| Compound | Symmetry | Functional | Mean plasma frequency [eV] |
|---|---|---|---|
| orthorhombic Pa$_3$Co$_4$Ni$_2$Ga$_5$ | Immm, #71 | r²SCAN, from the Fermi surface | 2.76 |
| Y2Ir | Pnma | r²SCAN, from the Fermi surface | 2.64 |